DFT results

## the gas-phase silylation Ti(CH3)Cl3 + SiH2Cl2 → Ti(SiHCl2)(CH3)Cl2 + HCl
ωB97X-D3(BJ) results
Ti-Si distance (new bond in the first product): 2.53 Å
Ti-Si Mayer bond order (new bond in the first product): 0.91
Hirshfeld charge on the Ti in the first product: 0.40 e
H-Cl distance (new bond in the second product): 1.28 Å
H-Cl Mayer bond order (new bond in the second product): 0.99